{"compound": "CO adsorbed on hydroxylated monoclinic HfO2(001), with 7.6 bridging OH per nm²", "system": "coverage 0.95 per nm², intact", "method": "RPBE-D3//r2SCAN+rVV10", "remark": "not checked against measurements", "E_slab+ads − E_slab − E_ads,free [eV]": -0.24}
{"compound": "hexafluorobutadiene adsorbed on β-Si3N4(0001) with 6.0 F and 6.0 NH per nm²", "system": "coverage 0.67 per nm², intact", "method": "HSE06-D3//r2SCAN+rVV10", "remark": "not checked against measurements", "E_slab+ads − E_slab − E_ads,free [eV]": -0.41}
{"compound": "TiI4 adsorbed on Cl-terminated Si(100)-(2×1) with one Cl per dimer atom", "system": "coverage 0.85 per nm², intact", "method": "HSE06-D3//r2SCAN+rVV10", "remark": "not checked against measurements; at best metastable, as a reacted form is lower in r2SCAN+rVV10", "E_slab+ads − E_slab − E_ads,free [eV]": -0.63}
{"compound": "CH2 on amorphous Al2O3 with 7.2 OH/nm²", "system": "coverage 0.90 per nm², intact", "method": "HSE06-D3//r2SCAN+rVV10", "remark": "not checked against measurements; one small patch, and a learned potential made the glass; the surface is metastable, as it has a lower form; at best metastable, as a reacted form is lower in r2SCAN+rVV10; a bond of the surface opens", "E_slab+ads − E_slab − E_ads,free [eV]": -2.54}
{"compound": "PhSH adsorbed on Si0.5Ge0.5(100)-(2×1), with one H on each dimer atom", "system": "coverage 0.82 per nm², intact", "method": "ωB97M-V//r2SCAN+rVV10", "remark": "not checked against measurements; one random arrangement of the alloy", "E_slab+ads − E_slab − E_ads,free [eV]": -0.52}
{"compound": "N2 adsorbed on Al/Sc-terminated Al3Sc(111)", "method": "rev-vdW-DF2", "remark": "this method missed its lab check", "chemisorption or physisorption energy (negative if bound) [eV]": -0.91, "formation energy w.r.t. NH3(g) + H2(g) [eV]": 0.77}
{"compound": "H2 adsorbed on Ru(0001) precovered with 6.9 Cl per nm²", "system": "1.02 nm² cell", "method": "r2SCAN+rVV10//rev-vdW-DF2", "remark": "the same calculation in rev-vdW-DF2 missed its lab check on clean surfaces", "chemisorption or physisorption energy (negative if bound) [eV]": -0.04}
{"compound": "NiF2(ads) on NiSi(111) with Ni/Si termination", "method": "rev-vdW-DF2", "remark": "this method missed its lab check; some starts fell apart, so it may be short-lived", "chemisorption or physisorption energy (negative if bound) [eV]": -4.41, "formation energy E_f with respect to solid nickel and gaseous HF and H2 [eV]": -1.85}
{"compound": "Al(CH3)I2 adsorbed on an aluminum-terminated γ-TiAl(110) slab", "method": "optB88-vdW//rev-vdW-DF2", "remark": "the same calculation in rev-vdW-DF2 missed its lab check; some starts fell apart, so it may be short-lived", "chemisorption or physisorption energy (negative if bound) [eV]": -1.90, "formation energy ΔEf with respect to solid aluminum and gaseous CH4, HI and H2 [eV]": -3.42}
{"compound": "SiMe3(OH) adsorbed on α-cristobalite SiO2(101) with 2.4 OSiMe3 and 2.4 OH per nm²", "system": "coverage 0.61 per nm², intact", "method": "RPBE-D3//r2SCAN+rVV10", "remark": "not checked against measurements; distant slab atoms move, so it may depend on the cell's size; one of several forms of this termination", "E_slab+ads − E_slab − E_ads,free [eV]": -0.55}
{"compound": "Cl2 adsorbed on TiN(111) with O occupying all sites of the next N layer", "system": "coverage 1.08 per nm², intact", "method": "r2SCAN+rVV10", "remark": "not checked against measurements; an idealized termination; at best metastable, as a reacted form is lower in r2SCAN+rVV10", "E_slab+ads − E_slab − E_ads,free [eV]": -0.25}
{"compound": "adsorption structure of MoO2Cl2 on bare, non-hydroxylated α-MoO3(010)", "system": "coverage 0.77 per nm², intact", "method": "RPBE-D3//r2SCAN+rVV10", "remark": "not checked against measurements", "E_slab+ads − E_slab − E_ads,free [eV]": -0.41}
{"compound": "H2O on Si-terminated tetragonal MoSi2(112) with 7.3 preadsorbed O atoms per nm²", "system": "1.24 nm² cell", "method": "r2SCAN+rVV10//rev-vdW-DF2", "remark": "the same calculation in rev-vdW-DF2 missed its lab check on clean surfaces; the surface itself rearranges; the layer rearranges into a lower form than its reference; the layer has a lower arrangement that the search missed; may include a further rebuilding of the surface", "chemisorption or physisorption energy (negative if bound) [eV]": -0.86, "change in adsorbate binding energy from the clean surface (positive = weakened, negative = strengthened) [eV]": -0.30}
{"compound": "atomic Cl adsorbed on Rh(111) precovered with 7.0 Cl per nm²", "system": "1.01 nm² cell", "method": "rev-vdW-DF2", "remark": "this method missed its lab check on clean surfaces", "chemisorption or physisorption energy (negative if bound) [eV]": -2.58, "change in adsorbate binding energy from the clean surface (positive = weakened, negative = strengthened) [eV]": 1.02}
{"compound": "Al(CH3)2Cl adsorbed on Al/Co-terminated CoAl(110) precovered with 1.9 (EtCp) per nm²", "system": "1.6 nm² cell", "method": "optB88-vdW//rev-vdW-DF2", "remark": "the same calculation in rev-vdW-DF2 missed its lab check on clean surfaces; the program warned about an electronic state; it may split as it lands", "chemisorption or physisorption energy (negative if bound) [eV]": -1.63}
{"compound": "WF6 adsorbed on Si-terminated t-WSi2(112)", "method": "rev-vdW-DF2", "remark": "this method missed its lab check", "chemisorption or physisorption energy (negative if bound) [eV]": -0.97, "formation energy E_f with respect to solid tungsten and gaseous HF and H2 [eV]": -3.73}